Calculated properties

Compound & Space group & System & Theory & Remark & Workfunction [eV] \\
\hline
NbWO$_4$(100) surface & I$\bar{4}$m2 & 8.0-Å-thick slab & PBE & - & 3.6 \\
CdO(001) surface & Fm$\bar{3}$m & 11.8-Å-thick slab & PBEsol & doubtful & 5.0 \\
CoNi$_2$Si$_6$(10$\bar{1}$0) surface & P$\bar{3}$m1 & 13.2-Å-thick slab & r2SCAN & - & 4.9 \\
HfZrN(100) surface & Pmn2$_1$ & 8.2-Å-thick slab & r2SCAN & - & 3.2 \\
HfSSe & - & neutral S vacancy in a sheet, 36-atom cell & PBEsol & doubtful & 4.8 \\
Ru$_3$Ni(110) surface & Cmc2$_1$ & 9.0-Å-thick slab & PBE & - & 4.8 \\
VMoC(100) surface & I$\bar{4}$m2 & 8.3-Å-thick slab & r2SCAN & - & 4.3 \\
Y$_2$CH$_2$(11$\bar{2}$0) surface & P$\bar{3}$m1 & 5.4-Å-thick slab & PBEsol & doubtful & 2.7 \\
Sn3SeTe2 & C2/m & (010) surface, 19.7 Å film & LDA & doubtful & 4.5 \\
TiCoCuAl(110) surface & Pmm2 & 4.4-Å-thick slab & r2SCAN & - & 4.6 \\
MgSc2Ga2 & P4/mbm & (100) surface, 10.9 Å film & r2SCAN & - & 3.6 \\
MgPb & C2/m & (001) surface, 21.4 Å film & PBE & - & 3.9 \\
NbP(110) surface & I4$_1$md & 3.5-Å-thick slab & PBE & - & 4.3 \\
MnFe$_2$Co(110) surface & P4mm & 4.0-Å-thick slab & r2SCAN & - & 4.3 \\
Y4C4I3Br & - & sheet & r2SCAN & doubtful & 4.3 \\
MnP-type PdGe(010) surface & - & 7.1-Å-thick slab & r2SCAN & - & 4.6 \\
CrNbS$_2$Se$_2$ & P2/m & sheet, 2-layer & PBE & - & 5.4 \\
ZnTeO$_4$(100) surface & Pnma & 14.6-Å-thick slab & r2SCAN & - & 6.2 \\
L10 NiZn(110) surface & P4/mmm & 5.8-Å-thick slab & PBEsol & - & 4.6 \\
TiIrSi2 & P21/m & (010) surface, 8.0 Å film & PBEsol & - & 4.8 \\
ZnIn$_2$(101) surface & I4/mcm & 8.4-Å-thick slab & PBEsol & - & 4.1 \\
NiCuAl$_3$(11$\bar{2}$0) surface & P3m1 & 8.1-Å-thick slab & PBEsol & - & 4.7 \\
NbSeTe & P6$_3$mc & sheet, thickness 1 layer & PBE+D3(BJ) & doubtful & 5.2 \\
L12 Ni$_3$Si(111) surface & - & 10.0-Å-thick slab & RPBE & - & 4.8 \\